Calculated properties

Mg₃SSe₂ (Cc) was studied in r²SCAN+rVV10, where its bulk modulus equals 54 GPa.
Ag₂Se₄SiSr (I222) was studied in r²SCAN+rVV10, where its bulk modulus equals 47 GPa.